DFT results

crystal & case & theory & remark & result \\
\hline
bare Si(100) in the p(2×2) buckled-dimer reconstruction & surface Si atom (bonded to 3 Si, and to C of the adsorbate; 0.3 Å below the adsorbate-free surface's top heavy atom) beside intact adsorbed acetylacetone (enol), coverage = 0.85/nm2 & HSE06 ΔSCF on r2SCAN+rVV10 geometries & at best metastable, as a reacted form is lower & Si 2p3/2 binding energy (referenced to the vacuum level of the adsorbate-free surface, calibrated to one measured line) 104.33 eV; Si 2p3/2 BE shift from the substrate signal 0.04 eV \\
clean Si-Co-Si trilayer-terminated CoSi$_{2}$(111) & surface Si atom (bonded to 3 Co and 3 Si, and to O of the adsorbate; 0.1 Å below the adsorbate-free surface's top heavy atom) beside intact adsorbed EtOH, coverage = 0.91/nm2 & PBEsol ΔSCF on r2SCAN+rVV10 geometries & its lab check passed, but had no case like this & binding energy E$_{b}$ of the silicon 2p3/2 level with respect to the Fermi energy after calibration to one experimental line 99.81 eV; Si 2p3/2 BE shift from the substrate signal 0.23 eV \\
dried amorphous SiO2, with strained, exposed Si and 1.4 free OH per nm² & surface Si atom (bonded to 3 O, and to Co of the adsorbate; 1.1 Å below the adsorbate-free surface's top heavy atom) beside reacted CoCp(CO)2 (inserted into a surface Si-O bond), coverage 0.69 per nm² & r2SCAN ΔSCF on r2SCAN+rVV10 geometries & its lab check passed, but had no case like this; one small patch, and a learned potential made the glass; the surface is metastable, as it has a lower form; other products may be lower & Si 2p3/2 binding energy (referenced to the vacuum level of the adsorbate-free surface, calibrated to one measured line) 107.88 eV; Si 2p3/2 BE shift from the substrate signal -0.93 eV; initial-state term of ΔE$_{B}$(Si 2p3/2) relative to the substrate line -0.13 eV; final-state component of the Si 2p3/2 CLS (referenced to the substrate line) -0.80 eV \\
bare Si0.5Ge0.5(100), with buckled dimers (p(2×2)) & surface Si atom (bonded to 3 Ge, and to S of the adsorbate; 0.5 Å below the adsorbate-free surface's top heavy atom) beside reacted H2S (split into SH (on Si) and H (on Ge)), coverage 0.82 per nm² & PBEsol ΔSCF on r2SCAN+rVV10 geometries & its lab check passed, but had no case like this; one random arrangement of the alloy; other products may be lower & Si 2p3/2 binding energy (referenced to the vacuum level of the adsorbate-free surface, calibrated to one measured line) 104.72 eV; Si 2p3/2 BE shift from the substrate signal 0.43 eV \\
clean NiSi(010) surface (indexed in Pnma with b as the shortest axis) & surface Si atom (bonded to 4 Ni and Si, and to Si of the adsorbate; 0.1 Å above the adsorbate-free surface's top heavy atom) beside reacted SiMeCl3 (split into CH3Cl2Si (on Ni and Si) and Cl (on Si)), coverage = 0.89/nm2 & RPBE ΔSCF on r2SCAN+rVV10 geometries & its lab check passed, but had no case like this; the thin slab distorts; the surface is metastable, as it has a lower form; other products may be lower & binding energy E$_{b}$ of the silicon 2p3/2 level with respect to the Fermi energy after calibration to one experimental line 99.27 eV; Si 2p3/2 BE shift from the substrate signal -0.40 eV \\
hydroxylated ($\bar{1}$11) face of monoclinic-phase HfO$_{2}$ bearing 2.3 terminal and 2.3 bridging OH groups per square nanometer & Si atom (in C6H15O3Si; bonded to 3 O, and to 2 O of the surface) of the adsorbed product of the step O-H* + Si(OEt)4 → O-Si(OEt)3* + EtOH, coverage = 0.76/nm2 & r2SCAN ΔSCF on r2SCAN+rVV10 geometries & its lab check passed, but had no case like this; the product may have lower forms & Si 2p3/2 binding energy (referenced to the vacuum level of the adsorbate-free surface, calibrated to one measured line) 107.16 eV \\
non-crystalline Si$_{3}$N$_{4}$ functionalized with NH$_{2}$ at 4.3 groups/nm² and NH at 4.3 groups/nm² & surface Si atom (bonded to 4 N, and to N of the adsorbate; 1.7 Å below the adsorbate-free surface's top heavy atom) beside intact adsorbed HNMe2, coverage = 0.86/nm2 & PBEsol ΔSCF on r2SCAN+rVV10 geometries & its lab check passed, but had no case like this; one small patch, and a learned potential made the glass; the surface is metastable, as it has a lower form & Si 2p3/2 binding energy (referenced to the vacuum level of the adsorbate-free surface, calibrated to one measured line) 105.28 eV; Si 2p3/2 BE shift from the substrate signal 0.17 eV \\
bare C54-phase TiSi$_{2}$(001) & surface Si atom (bonded to 2 Si and 4 Ti, and to In of the adsorbate; level with the adsorbate-free surface's top heavy atom; one of 2 alike) beside reacted InMe3 (split into C2H6In (on Si and Ti) and CH3 (on Si)), coverage = 0.64/nm2 & PBEsol ΔSCF on r2SCAN+rVV10 geometries & its lab check passed, but had no case like this; the thin slab distorts; the surface is metastable, as it has a lower form; other products may be lower & binding energy E$_{b}$ of the silicon 2p3/2 level with respect to the Fermi energy after calibration to one experimental line 99.23 eV; Si 2p3/2 BE shift from the substrate signal 0.08 eV \\
H-terminated Ge(100)-(2×1) (one H per dimer atom) & Si atom (in C3H9Si; bonded to 3 C, and to Ge of the surface) of the adsorbed product of the step Ge-H* + SiMe3(NMe2) → Ge-SiMe3* + HNMe2, coverage = 0.78/nm2 & HSE06 ΔSCF on r2SCAN+rVV10 geometries & its lab check passed, but had no case like this; the product may have lower forms & Si 2p3/2 binding energy (referenced to the vacuum level of the adsorbate-free surface, calibrated to one measured line) 104.51 eV \\
bare RuAl(110) surface & Si atom (in F3Si; bonded to 3 F, and to Ru of the surface) of reacted SiF4 (split into F3Si (on Ru) and F (on Al and Ru)), coverage = 1.00/nm2 & RPBE ΔSCF on r2SCAN+rVV10 geometries & its lab check passed, but had no case like this; other products may be lower & binding energy E$_{b}$ of the silicon 2p3/2 level with respect to the Fermi energy after calibration to one experimental line 101.30 eV \\
(0001)-oriented 4H-SiC with all top-layer Si atoms capped 1:1 by H & surface Si atom (bonded to H and 2 C, and to O of the adsorbate; 0.3 Å above the adsorbate-free surface's top heavy atom) beside adsorbed atomic O, coverage = 1.02/nm2 & PBEsol ΔSCF on r2SCAN+rVV10 geometries & at best metastable, as a reacted form is lower; a bond of the surface opens & Si 2p3/2 binding energy (referenced to the vacuum level of the adsorbate-free surface, calibrated to one measured line) 105.64 eV; Si 2p3/2 BE shift from the substrate signal 0.06 eV \\